Calculated properties

GdKO₈S₂ in P1̄ was studied in DFT-r2SCAN, where its N_v at 300 K equals 7.1e+20 cm^-3, its energy separation to the next valence band of the same spin equals 0.02 eV and its ΔE to VB top of opposite spin equals 0.00 eV.

BaLa2Mn2O7 in I4/mmm was studied in r2SCAN+U, where its total magnetic moment per atom equals 0.67 μ_B/atom.

Within DFT-HSE06, Cu₂Se₂TeZr in C2/m is found to have a computed E_g^dir of 0.89 eV, a computed band gap with SOC of 0.56 eV and a computed SOC-corrected minimum direct gap of 0.83 eV.

C₇H₁₂Li₂O₁₁S in P1̄ was studied in DFT-HSE06, where its computed E_g^dir equals 3.77 eV and its computed band gap with SOC equals 3.74 eV.